- HfZrO₄ [Pmmn]: GGA-PBE theoretical smallest direct gap 4.205 eV
- LiTiO2 [I41/amd], (001) surface, 4.2 Å film: LDA density of states within about 0.2 eV of the Fermi level 0.320 states/eV per atom
- breithauptite (NiSb), (112̄0) face, d_slab = 7.8 Å: GGA-PBEsol density of states within about 0.4 eV of the Fermi level 0.608 states/eV per atom
- Fe2ScIn3S8 [R-3m]: GGA-PBEsol (remark: doubtful: it includes the strain energy of another functional's geometry) energy of mixing from FeIn2S4 and FeSc2S4 in the Fd-3m structure 13.60 meV/atom
- Co₂ZrSi₂ [I4/mmm]: LDA density of states within about 0.2 eV of the Fermi level 0.517 states/eV per atom
- CaSO₄(110) [F4̄3m], d_slab = 9.0 Å: HSE06@PBE electron affinity 2.22 eV
- HfTiN₂ [C2/m], tungsten replacing hafnium, 25% W-doped: GGA-PBEsol density of states within about 0.4 eV of the Fermi level 0.367 states/eV per atom
- alpha-cristobalite SiO2 [P43212]: GGA-PBE (remark: doubtful: it includes the strain energy of another functional's geometry) formation energy -2.69 eV per atom [experiment: formation enthalpy = -909 kJ/mol (α-cristobalite, 298 K)]
- Au₃TaS₂Te₂ [Cmm2], bromine replacing sulfur, -0.8% biaxial strain in the (010) plane (indexed on the ordered cell), 1 in 8: LDA lattice constant a 8.106 Å, lattice constant b 8.800 Å, lattice constant c 5.881 Å, mean distance from the doped site to its 4 nearest neighbours 2.766 Å, change in volume per atom 0.541 %
- L11 PtPd(112̄0), d_slab = 9.6 Å: GGA-PBE density of states within about 0.2 eV of the Fermi level 1.859 states/eV per atom
- FeCo₃B₂(110) [Fmm2], d_slab = 7.3 Å: r²SCAN density of states within about 0.2 eV of the Fermi level 0.534 states/eV per atom, spin polarisation near the Fermi level -53.47 %, largest spin moment on one atom 2.905 μB
- Ti₂CO₂ [I4̄m2], nanosheet, thickness of 2 layers: optB88-vdW hole mass (harmonic mean over directions) 3.679 m_e
- YSc3AlN5 [Cm]: GGA-PBEsol volume 11.4 Å³ per atom
- K2WBr3Cl3 [Fmm2]: r²SCAN (remark: doubtful: it includes the strain energy of another functional's geometry) energy of mixing from K2WCl6 and K2WBr6 in the Fm-3m structure 4.376 meV/atom
- LiGe₂N₃ [Cmc2₁], neutral interstitial lithium, 36-atom cell, μi = μi(pure element): LDA (remark: doubtful: it includes the strain energy of another functional's geometry) formation energy 1.81 eV
- LaB₆(111) [Pm3̄m], d_slab = 7.2 Å: GGA-PBEsol mean distance to the nearest neighbour 1.827 Å, distance between the film's outermost nuclei 5.533 Å, shortest distance between two atoms 1.619 Å